First-principles data

Compound & Case & Theory & Remark & Result \\
\hline
protolytic elimination of CH4 from B(CH3)3 + CH3OH to form B(CH3)2(OCH3) in the gas phase & - & transition-state theory with Eckart tunneling on ωB97M-V//ωB97X-D3(BJ) & this method missed its lab check on rates & log10 of the per-collision reaction probability at 100 °C in the high-pressure limit -16.6; log10 of the per-collision reaction probability at 200 °C in the high-pressure limit -14.3; log10 of the per-collision reaction probability at 300 °C in the high-pressure limit -12.8; log10 of the per-collision reaction probability at 400 °C in the high-pressure limit -11.6 \\
SiH3Cl adsorbed on Ru/Si-terminated CsCl-type RuSi(110) precovered with 2.1 tmm per nm² & 0.97 nm² cell, tmm: trimethylenemethane & rev-vdW-DF2 & it may split as it lands & Bader net charge Q_ads -0.02 e; work-function difference between the surface with and without the adsorbate 0.17 eV; largest harmonic frequency of the adsorbed species 2154 1/cm \\
baddeleyite (zirconium dioxide) & Zr-site Pt (Pt_Zr), defect charge -3, electron spin 1/2, point symmetry ~C1 & DD-PBE0 on HSE06 geometries & this charge is never the stable one & summed spin population Σρ(O) 0.30 electrons; summed spin population Σρ(Pt) 0.63 electrons; summed spin population Σρ(Zr) 0.07 electrons \\
OH-terminated α-cristobalite SiO2(101) with 4.9 OH nm⁻² as single silanols & reaction Ga-O-H* + SiH(NMe2)3 → Ga-O-SiH(NMe2)2* + HNMe2 (next cycle's ligand exchange; following O-H* + GaMe3 → O-GaMe2* + CH4 and then O-GaMe2* + H2O → O-GaMe(OH)* + CH4 and then O-GaMe(OH)* + H2O → O-Ga(OH)2* + CH4; the grafted Ga is bonded to one O and one OH of the surface), in-plane supercell area of 1.63 nm² & r2SCAN+rVV10 & not checked against measurements; includes a rearrangement after desorption; the by-product is still bonded; the starting surface has a lower form & desorption energy E_des of the gaseous product -0.32 eV \\
short-circuited TiN(111)/ZrO2(001)/TiN(111) capacitor with a polar Pca2_1 film and Ti-terminated electrodes & 8 cation planes thick, rock-salt TiN strained to fit the film, abrupt single-domain model, polarization counted from cubic fluorite, polarized from bottom to top, with one O moved from the film's outermost layer into the electrode at the top interface, one per 80 Å², neutral cell & r2SCAN+rVV10 & this method missed its lab check; an electrode reconstructed; the defect may be spread over several sites & ΔE for O transfer (film → electrode) -0.40 eV \\
In interstitial near the amorphous HfO2/amorphous InGaZn4O7 interface & 0.4 Å deep in the amorphous HfO2 measured from interface #1, number of O bonds 4 for charge +3 e and 3 for charge +1 e & HISS & one site in one model; a metastable level in HSE06; includes a wider rearrangement of the stack; the defect moves or rebonds away from this site; not converged with the cell's size; the same calculation in HSE06 missed its lab check & E(+2/+1) − EV, with EV of amorphous InGaZn4O7 3.11 eV \\
θ-aluminum oxide & Al-site Hf (Hf_Al), q = 0, S = 1/2, 6-fold coordinated Al site with a mean O–Al distance of 1.93 Å, approximate Cs symmetry & PBEsol on HSE06 geometries & - & summed spin population Σρ(Al) 0.25 electrons; summed spin population Σρ(Hf) 0.36 electrons; summed spin population Σρ(O) 0.39 electrons \\
m-hafnia & defect pair of Hf-site Ba and O-site F (Ba_Hf–F_O), O sublattice position coordinated by 3 Hf atoms, mean separation 2.08 Å, total spin magnetization 1 μB (charge state +2), 0 μB (charge state +1) & HSE06 & from an extrapolated curve; such barriers missed their lab check, and real ones can be far lower & classical activation energy for electron capture at charge +2, from the CC diagram 1.84 eV \\